When PdSe (F4̄3m) is calculated with SCAN (remark: doubtful: it includes the strain energy of another functional's geometry), the total energy with respect to the P42/m structure is 285.6 meV atom⁻¹.